First-principles data

formula & system & functional & remark & log10 of net reaction events per site per second at 150 °C, disregarding competing reactions & log10 of net reaction events per site per second at 250 °C, disregarding competing reactions & log10 of net reaction events per site per second at 350 °C, disregarding competing reactions \\
\hline
non-crystalline InGaZnO$_4$ with 6.9 surface OH groups per square nanometer & reaction O-H* + Ru(EtCp)2 → O-Ru(EtCp)* + EtCpH (Ru(EtCp)2 = bis(ethylcyclopentadienyl)ruthenium) at a full inhibitor layer of butanethiol (bound by BuSH + OH* → C4H9S* + H2O; 5.2 per nm²), less one molecule per cell,, 1.16 nm² periodic slab, gas held at 10 Pa & transition-state theory on optB88-vdW//r2SCAN+rVV10 & not checked against measurements; a higher saddle may lie on the way; a lower path may exist; a spectator ligand has slipped on or left its metal; one patch of a glass that a learned potential made; the reference layer relaxed to a lower form; the slab has a lower form; with estimated vibrations & -38.0 & -31.1 & -26.3 \\